Calculated properties

At the DFT-PBEsol level, PbGeIn2F10 [No. 5] shows a m_e* of 0.61 mₑ.